Simulation summary

compound; symmetry; system; theory; remark; result
lead tetrabromide (PbBr4); C2/c; under 8 GPa pressure; HSE06+D3; -; computed band-gap energy 1.78 eV
Ga3Y; Pm-3m; (001) plane strained biaxially by -3%; DFT-r2SCAN; without LO-TO splitting; highest-frequency Γ mode without LO–TO splitting 233 cm^-1